DFT results

formula; symmetry; case; functional; remark; result
ordered GaSe0.75S0.25; -; atomically thin sheet; HSE06@PBE; doubtful; electron affinity 3.50 eV
GeTiO3; R-3; atomically thin sheet, layer count 1; DFT (LDA); -; electron affinity 3.99 eV
ordered In0.5Ga0.5Se; R3m; -; DFT (LDA); without LO-TO splitting; highest zone-center phonon frequency 271 cm-1
ordered Hg0.25Mg0.75S0.5Se0.5 (11-20) surface; P3m1; t_film = 4.1 Å; DFT-r2SCAN; -; calculated smallest direct gap 2.964 eV